Simulation summary

When MoPO4 [Amm2] is calculated with PBE, the max. atomic moment is 1.00 μB, the saturation magnetisation μ_0M_s is 0.00 T and the energy advantage of parallel spin alignment over the best alternative arrangement is -237 meV per magnetic atom.
We ran r²SCAN on NiCsO2 [Cmce] and found that its max. atomic moment is 1.68 μB, its saturation magnetisation μ_0M_s is 0.00 T and its energy advantage of parallel spin alignment over the best alternative arrangement is -141.8 meV per magnetic atom.
When NiFeB2 [Pmmn] is calculated with r²SCAN, the max. atomic moment is 1.82 μB, the saturation magnetisation μ_0M_s is 0.67 T, the abs((N_↑ − N_↓)/(N_↑ + N_↓)) at E_F is 33 % and the energy advantage of parallel spin alignment over the best alternative arrangement is 6 meV per magnetic atom.
When Co2Fe3MnSi2 [P-4m2] is calculated with PBE, the max. atomic moment is 2.64 μB, the saturation magnetisation μ_0M_s is 1.19 T, the abs((N_↑ − N_↓)/(N_↑ + N_↓)) at E_F is 94 % and the energy advantage of parallel spin alignment over the best alternative arrangement is 94 meV per magnetic atom.
When Fe2Tl3Cl9 [P-3m1] is calculated with r²SCAN+U+rVV10, the max. atomic moment is 3.96 μB, the saturation magnetisation μ_0M_s is 0.00 T and the energy advantage of parallel spin alignment over the best alternative arrangement is -75.8 meV per magnetic atom.
When Gd8O5N4H2 [R-3m] is calculated with r²SCAN, the max. atomic moment is 6.88 μB.
We ran r²SCAN+U on VMnF5 [C2/c] and found that its max. atomic moment is 4.16 μB, its saturation magnetisation μ_0M_s is 0.00 T and its energy advantage of parallel spin alignment over the best alternative arrangement is -5.9 meV per magnetic atom.
We ran r²SCAN+U on Fe2PbKO3F3 [Pc] and found that its max. atomic moment is 3.80 μB, its saturation magnetisation μ_0M_s is 0.00 T and its energy advantage of parallel spin alignment over the best alternative arrangement is -276.1 meV per magnetic atom.